DFT results

1. Sb1 Sc1 Th1 (space group I4/mmm): r²SCAN+rVV10 magnetic moment 0.00 Bohr magnetons per atom